DFT results

1. strontium iron fluoride SrFeF4 (space group I4/mcm): r²SCAN+U largest spin moment within a sphere 3.45 μB, best other order less best altermagnet -0.2 meV per magnetic atom